* SmHoIn2O6 in Amm2, gap: HSE06, wavelength: 589, thickness: 500: PBE with independent particles and HSE06's gap, at 589 nm (remark: 4f levels left out) refractive index n at 589 nm (below the direct band gap) 2.12, birefringence at 589 nm (if below the direct band gap) 0.090